DFT results

H in Rh with 8 ppm Ir at 135 °C and +1.2 GPa; PBE with harmonic solubility and trapping (remark: positive pressure is hydrostatic tension); base-10 logarithm of the apparent Sieverts coefficient in mol/(m³ Pa^½) -2.82